DFT results

## cubic Y2O3 [Ia-3], Sb on Y's site, on the Y site with 6 O neighbours at a mean 2.28 Å, net spin 1 μB at charge -1 and 0 μB at charge -2
r²SCAN + one-dimensional multiphonon theory with HSE06 coupling results
remark: one charge is never the lowest (negative U); such values missed their lab check badly, and real capture can be far faster
electron capture cross section by direct multiphonon emission at 300 K for the defect in charge state -1: 2.2e-17 cm²

## anatase TiO2 [I41/amd], Fe on Ti's site, net spin 4 μB at charge +2 and 3 μB at charge +1
HISS + one-dimensional multiphonon theory with HSE06 coupling results
remark: the same atoms are lower as another defect; the spin is unsure; a lower electronic state was found; from an extrapolated curve; other routes probably dominate; such values missed their lab check badly, and real capture can be far faster
electron capture cross section by direct multiphonon emission at 300 K for the defect in charge state +2: 9.2e-22 cm²

## HfO2 [Pca21], N on the O site, oxygen site having 3 hafnium neighbours, mean distance 2.10 Å, excess of spin-up over spin-down worth 0 μB at charge +1 and 1 μB at charge 0
r²SCAN + one-dimensional multiphonon theory with HSE06 coupling results
remark: a lower electronic state was found; the carrier changes its orbital on the way; one vibration describes it poorly; such values missed their lab check badly, and real capture can be far faster
σ_p (direct multiphonon, 300 K, q = 0): 1.9e-19 cm²

## hexagonal GaN, pair made of the Ga vacancy and Cd on the Ga site, total magnetic moment 1 μB for q = +1 and 0 μB for q = 0
r²SCAN + one-dimensional multiphonon theory with HSE06 coupling results
remark: the same atoms are lower as another defect; other routes probably dominate; depends on where the coupling is taken; such values missed their lab check badly, and real capture can be far faster
electron capture cross section by direct multiphonon emission at 300 K for the defect in charge state +1: 7.6e-23 cm²